Crystal  Symmetry  observed  Functional  Formation energy [eV/atom]
Fe2WO6 (iron tungsten oxide)  R3m, #160  -  r2SCAN  -1.83
TiPtCu2  Pnma  -  r2SCAN  -0.50
CuTiS2  Pm  -  r2SCAN+rVV10  -1.09
CrCu3Fe3O15Sc5  P31m, #157  -  r2SCAN+U+rVV10  -2.58
OsIrB2 (osmium iridium boride)  P-6m2, #187  -  r2SCAN  -0.23
Ta6WBi intermetallic  Pm-3, #200  -  r2SCAN  0.09
As2BGa  I-42d, #122  -  r2SCAN  -0.17
B2CoCuO5  P-1, #2  -  r2SCAN+U  -1.92
NiPd2O3  Pnma  -  r2SCAN  -0.76
AgCuO2 (silver copper oxide)  C2, #5  -  r2SCAN+U  -0.49
BaPdAs2 (barium palladium arsenide)  Cmmm, #65  -  r2SCAN  -0.87
SrGaO (strontium gallium oxide)  P2_1/m, #11  -  r2SCAN  -1.93
S2Si  P4_2/nmc, #137  S2Si (Ibam): formation enthalpy = -250.6 kJ/mol (298 K)  r2SCAN+rVV10  -0.70
ZrSi6 (zirconium silicide)  R-3m, #166  -  r2SCAN  -0.10
Gd2MgO4 (gadolinium magnesium oxide)  Pbam, #55  -  r2SCAN  -3.37
Nb7B2 (niobium boride)  Pmmn, #59  -  r2SCAN  -0.37